DFT results

aqueous Ga–O bond breaking by the OH⁻ ion in a silicate of gallium modeled as the cluster [Ga(OH)<sub>3</sub>-OSi(OH)<sub>3</sub>]⁻, microsolvated by 3 additional H2O, c(etchant) = 1 mol/L, bond hydrolysis by r2SCAN-D4/SMD//B3LYP-D4 (remark: this method missed its lab check; continuum solvation is poor at so high a charge; includes the metal's uptake of water; the metal may hold too few waters; forms with a further bridge, which can be much lower, were left out) => free energy change from the separate reactants to the Ga-O bond-breaking transition state at 25 °C 20.2 kJ/mol
cleavage of the Si–Br bond in the Si(SiH<sub>3</sub>)<sub>3</sub>–Br cluster model of halogen-etched silicon by OH⁻ in aqueous solution, 1 further explicit water, etchant at 1 mol/L, direct path with no adduct by r2SCAN-D4/SMD//B3LYP-D4 (remark: this method missed its lab check; no saddle was found, so a constrained structure stands in for it; in ωB97M-V/SMD it lies below a neighboring minimum, so is no barrier from that side; with so few waters the separated reactants lie too high, so the etchant seems too reactive) => ΔG<sub>TS</sub> vs. isolated reactants (Si–O formation + Si–Br scission + H transfer, T = 25 °C) 27.3 kJ/mol
aqueous oxidation of the Si-H bond of Si(CH3)3-H (a cluster model of hydrogen-rich SiC or SiCO) by H2O2, oxidation in a single elementary step, 1 molar etchant, 3 more waters included explicitly by ωB97M-V/SMD//B3LYP-D4 (remark: this method missed its lab check; probably too high, as this functional overestimates saddles with a long O-O bond) => G(TS) − G(separated reactants) at 25 °C for the step that forms Si–O and H–O, breaks Si–H and O–O and transfers 4 H 165.0 kJ/mol
acidic Mo–O hydrolysis (cluster: MoO<sub>2</sub>(OH)-OMoO<sub>2</sub>OH, model for: MoO<sub>3</sub>, etchant: aq. H<sub>3</sub>O⁺), etchant 1 mol dm⁻³, 1 additional explicit solvent water, hydrolytic cleavage by r2SCAN-D4/SMD//B3LYP-D4 (remark: this method missed its lab check; in ωB97M-V/SMD it lies below a neighboring minimum, so is no barrier from that side; includes the metal's uptake of water; the metal may hold too few waters; with so few waters the separated reactants lie too high, so the etchant seems too reactive; forms with a further bridge, which can be much lower, were left out) => transition-state Gibbs energy measured from the separated reactants, for breaking of the Mo-O bond and transfer of H, 25 °C 52.4 kJ/mol
WO<sub>2</sub>(OH)–OWO<sub>2</sub>OH + H2O (aqueous W–O cleavage assisted by NH<sub>3</sub>, WO<sub>3</sub> cluster model), microsolvated by 3 additional H2O, c(etchant) = 1 mol/L, bond hydrolysis by PBE0-D3(BJ)/SMD//B3LYP-D4 (remark: this method missed its lab check; the vibrations don't confirm a saddle; includes the metal's uptake of water; the metal may hold too few waters; forms with a further bridge, which can be much lower, were left out) => free energy change from the separate reactants to the W-O bond-breaking transition state at 25 °C -33.1 kJ/mol